First-principles data

Calculations on a (11$\bar{2}$0)-oriented surface of CuCrS$_2$ (copper chromium disulfide) in R3m (6.9 Å thick film) with r²SCAN yield a largest spin moment on one atom of 3.083 μB. Calculations on Sr$_6$MgCdIr$_2$O$_{12}$ in R32 with PBEsol yield a largest spin moment on one atom of 0.583 μB.